First-principles data

Formula	System	Theory	Remark	Result
a-InGaO (In:Ga = 1:2)	Ga atom (bonded to 4 O at 1.82 to 1.91 Å), pristine structure from quench run 7	DFT-r2SCAN	such values missed their lab check; a learned potential made the glass	quadrupole interaction constant C_Q of the ⁷¹Ga nucleus -23.0 MHz; EFG tensor asymmetry 0.19
the gas-phase dissociative ionization e⁻ + W(C2Me2)(CO)5 → W(C2Me2)(CO)4⁺ + CO + 2 e⁻	C2Me2: 2-butyne	B2GP-PLYP-D3(BJ)//ωB97X-D3(BJ)	not checked against measurements	E_th (thermochemical, 0 K) 8.35 eV